First-principles data

Formula	Symmetry	Case	Functional	Remark	Electron affinity [eV]	experiment
ordered PtSe₁.₅Te₀.₅	P2₁/m	2D slab, 1 layer	r²SCAN+D3(BJ)	-	4.86	-
ordered RbAuSe₀.₅Te₀.₅(010)	Amm2	7.0 Å film	DFT (PBEsol)	doubtful: the cells may differ in a second way, such as a distortion that only some of them made, so their differences needn't come from the stated change	2.73	-
ordered MoS₀.₅Se₀.₅Te	-	2D slab	hybrid DFT (HSE06)	doubtful	3.74	-
VN	I41md	(110) surface, 6.6 Å film	MVS	-	2.93	-
ordered In₀.₅Ga₀.₅F₃(112̄0)	R3̄	12.9 Å film	HISS	-	5.50	-
InGa3TeSe3	Cm	sheet, 2 layers	DFT (LDA)	doubtful	4.66	-
monoclinic AlNbO₄(001)	C2/m	6.2 Å film	DFT (r2SCAN)	-	2.98	-
CsNaTe(100)	P4/nmm	5.2 Å film	MVS	-	0.39	-
Mg₂SeI₂	P3̄m1	2D slab, 3 layers	HISS+SOC	-	3.20	-
AlGeTe₃	P3̄1m	2D slab, 1 layer	rVV10	-	4.38	-
PbClI	P3m1	2D slab, 1 layer	vdW-DF-cx	doubtful	3.45	-
CsAlH₂(100)	Cmcm	8.9 Å film	N12-SX	-	1.90	-
WMoS4	-	neutral Mo vacancy in a sheet, 24-atom cell	DFT (LDA)	-	5.83	-
SrSnS₂(010)	Pmn2₁	11.8 Å film	MS-B86bl	-	1.85	-
rock-salt LiI(110)	-	8.4 Å film	DFT (r2SCAN)	-	1.73	LiI (Fm-3m): electron affinity 1.4 eV
AlP₃(101̄1)	R3̄m	10.2 Å film	rev-vdW-DF2	-	4.26	-
LiCrGe₂O₆(010)	C2/c	8.5 Å film	hybrid DFT (HSE06)	-	3.46	-
TlHfS₂F(010)	P2₁/m	12.7 Å film	HISS+SOC	-	3.91	-
ordered In₀.₂₅Ga₀.₇₅Se₀.₇₅S₀.₂₅	-	neutral antisite gallium on the indium sublattice in a sheet, 32-atom cell	HSEsol	-	3.82	-
CuV₂F₁₂	-	oxygen on the fluorine site (site 6 of 6) in a sheet, 8.33% O	HISS	doubtful	7.45	-
SrAl₂Te₄(100)	I422	8.2 Å film	DFT (r2SCAN)	-	3.42	-
CuTa2O6	Imm2	(100) surface, 5.7 Å film	DFT (r2SCAN)	-	5.89	-
SnGeS₃	P2₁/c	2D slab, 2 layers	rev-vdW-DF2	-	4.20	-
Pb₄SnSSe₄(100)	I4/m	9.5 Å film	DFT (PBEsol)	-	3.81	-